Compound & Case & Method & Result \\
\hline
the transition state of the gas-phase ligand exchange SnCl2 + SiF4 → SnClF + SiClF3 & singlet path, step 1 of 2 & ωB97X-D3(BJ) & magnitude of the imaginary wavenumber 76 1/cm; total Hirshfeld charge of the reactant 1 fragment 0.21 e \\
first-order saddle point on the gas-phase protolysis pathway from Si(NH$_{2}$)(OCH$_{3}$)$_{3}$ + NH$_{3}$ to Si(NH$_{2}$)$_{2}$(OCH$_{3}$)$_{2}$ + CH$_{3}$OH & singlet-state reaction & ωB97X-D3(BJ) & magnitude of the imaginary wavenumber 1126 1/cm; total Hirshfeld charge of the reactant 1 fragment -0.17 e \\
TS of the protolysis RhH(PF3)4(g) + HCl(g) → RhCl(PF3)4(g) + H2(g) & singlet reaction channel & ωB97X-D3(BJ) & magnitude of the imaginary wavenumber 581 1/cm; Rh–H distance for the extra bond between the two reactants 1.97 Å; Rh-H Mayer bond order (extra bond between the reactants) 0.23; P–Cl distance for the extra bond between the two reactants 2.83 Å; P-Cl Mayer bond order (extra bond between the reactants) 0.29; total Hirshfeld charge of the reactant 1 fragment 0.34 e \\
activated complex through which ReF$_{6}$ and SiH$_{2}$I$_{2}$ exchange ligands in the gas phase to form ReF$_{5}$I and SiH$_{2}$FI & via the spin-doublet route & ωB97X-D3(BJ) & magnitude of the imaginary wavenumber 130 1/cm; total Hirshfeld charge of the reactant 1 fragment -0.18 e; total spin population on the atoms of the first reactant 1.03 \\